| Formula | Symmetry | Theory | Result |
|---|---|---|---|
| Cu(O2)F2 | C2/m | r2SCAN+rVV10 | elastic tensor component C46 -1.9 GPa |
| Mg2CrPt9 | P4/mmm, #123 | r2SCAN | elastic tensor component C11 302 GPa; elastic tensor component C12 166 GPa; elastic tensor component C13 171 GPa; elastic tensor component C33 299 GPa; elastic tensor component C44 114 GPa; elastic tensor component C66 105 GPa |